First-principles data

r2SCAN+rVV10 gives the yttrium iridium iodide Y4IrI5 (C2/m, no. 12) a ΔH_f of -1.37 eV per atom. DFT-r2SCAN gives Ra2BaI3F3 (P4/nmm, no. 129) a ΔH_f of -3.16 eV per atom. DFT-r2SCAN predicts that Na2GeWN4 (Pmn21, no. 31) has a ΔH_f of -0.48 eV per atom. r2SCAN+rVV10 gives the gallium tin sulfide Ga4SnS4 (I-4, no. 82) a ΔH_f of -0.59 eV per atom. r2SCAN+rVV10 gives the rubidium zirconium arsenide Rb2ZrAs2 (Ibam, no. 72) a ΔH_f of -0.85 eV per atom. r2SCAN+rVV10 predicts that the tin niobium sulfide SnNbS2 (P63/mmc, no. 194) has a ΔH_f of -1.01 eV per atom. DFT-r2SCAN predicts that the strontium ruthenium zinc hydride SrRuZnH6 (R3m, no. 160) has a ΔH_f of -0.34 eV per atom. r2SCAN+rVV10 predicts that Na3(BF4)F2 (I-4, no. 82) has a ΔH_f of -3.05 eV per atom. r2SCAN+rVV10 gives YCuAs2 (P4/nmm) a ΔH_f of -0.96 eV per atom. r2SCAN+rVV10 predicts that the silver mercury gold sulfide AgHgAuS2 (P21/m, no. 11) has a ΔH_f of -0.14 eV per atom. HSE06+D3 gives KPS2 (Pnma, no. 62) a ΔH_f of -0.84 eV per atom. r2SCAN+rVV10 predicts that NaBiP2S6 (Pc, no. 7) has a ΔH_f of -0.58 eV per atom. DFT-r2SCAN gives AcTaSiO6 (P312, no. 149) a ΔH_f of -3.27 eV per atom. DFT-r2SCAN predicts that the barium platinum sulfide Ba4PtS3 (P4/mmm, no. 123) has a ΔH_f of -2.01 eV per atom. DFT-r2SCAN predicts that the lithium barium fluoride Li3Ba2F7 (P-421m, no. 113) has a ΔH_f of -3.62 eV per atom. r2SCAN+D4 gives H3BO3 (P-1) a ΔH_f of -1.62 eV per atom. As measured, H3BO3 (triclinic, P-1) has a formation enthalpy of -1094.3 kJ/mol (298 K).